1. rhombohedral In6 Ir1 O12 (R-3): r²SCAN formation energy per atom -1.59 eV per atom